[HSE06] Be(OH)F (Pmn21): mean atomic volume = 7.3 A^3/atom
[r²SCAN+rVV10] rubidium hexaiodopalladate (I4/mmm): static dielectric constant κ = 29.7
[r²SCAN] scandium oxyhydroxide (Pmn2_1): calculated band-gap energy = 4.98 eV
[HSE06] lithium metatitanate (Pmmn): calculated band-gap energy = 4.35 eV
[HSE06+D3] WMo2Te6 (R3m): calculated band-gap energy = 0.89 eV
[r²SCAN] Cu2PSe4 (I-42m): mean atomic volume = 22.5 A^3/atom
[r²SCAN+rVV10] RbSnF3 (R3m): density ρ = 4.21 g/cc, energy above the convex hull of competing phases = 97 meV atom⁻¹, atomization energy per atom = 4.04 eV/atom
[r²SCAN] copper(I) phosphide (Pm-3m): density ρ = 4.50 g/cc, energy above the convex hull of competing phases = 355 meV atom⁻¹, atomization energy per atom = 3.50 eV/atom; vs experiment: Cu3P (Cu3As type): density = 7.15 g/cm³ (298 K)
[r²SCAN, of the electrons alone, at long wavelengths] lithium tetrachloroaluminate (I-4): birefringence = 0.009, n = 1.570
[r²SCAN] CaTl2Pb (P3121): E_form = -0.32 eV/atom
[r²SCAN+rVV10] tetragonal BiOCl (P4/nmm) (remark: without LO-TO splitting): highest Γ-point phonon frequency = 487 cm-1
[PBEsol, from the optical spectrum] cubic Laves phase MgZn2, wavelength: 250, thickness: 10: Drude plasma frequency = 6.36 eV